DFT results

Q: What does r²SCAN give for Ba2Mo15Se19 in R-3c?
A: The field gradient Vzz (Ba) is 1.51 ×10²¹ V/m², the field gradient's asymmetry (Ba) is 0.00, the quadrupole coupling size (Ba) is 8.64 MHz and the highest NQR line (Ba) is 4.32 MHz.

Q: What does r²SCAN give for HfZrZn3 in Cmcm?
A: The interband ε2 (0.5 eV) is 56, the interband ε2 (0.75 eV) is 37, the interband ε2 (1 eV) is 25, the interband ε2 (1.25 eV) is 18, the interband ε2 (1.5 eV) is 18 and the interband ε2 (2 eV) is 13.

Q: What does r²SCAN+rVV10 give for TlCeHgSe3 in No. 63?
A: The magnetic moment is 0.00 μB/atom.

Task: estimate the r²SCAN result for PrPt in No. 62.
Answer: permittivity at 633 nm (ε1) 6.2 and permittivity at 633 nm (ε2) 13

Task: estimate the r²SCAN+rVV10 result for Rb2RhCl6 in No. 225.
Answer: magnetic moment 0.11 μB/atom

Task: estimate the r²SCAN result for La3PdAl3Ge2 in No. 189.
Answer: mean Bader basin volume (La) 22.7 Å³, mean Bader basin volume (Pd) 27.9 Å³, mean Bader basin volume (Al) 17.2 Å³ and mean Bader basin volume (Ge) 28.9 Å³

Q: What does r²SCAN give for Ba3SrZn4 in No. 123?
A: The electrons per atom (filled shells, Ba 5p) is 6.0, the band centre from the Fermi level (filled shells, Ba 5p) is -14.06 eV, the electrons per atom (filled shells, Zn 3d) is 10 and the band centre from the Fermi level (filled shells, Zn 3d) is -7.19 eV.

Task: estimate the r²SCAN result for ZnAlSn in No. 129.
Answer: plasma frequency 9.34 eV, rms Fermi velocity 13.2 ×10⁵ m/s, resistivity times mean free path 7.78 ×10⁻¹⁶ Ω m², lowest plasma frequency 9.21 eV, highest plasma frequency 9.41 eV and resistivity times mean free path along best axis 7.61 ×10⁻¹⁶ Ω m²